Simulation summary

[DFT-LDA] V5Mo4 [P-3m1]: average DOS within approximately ±0.2 eV of the Fermi level = 0.847 states/eV per atom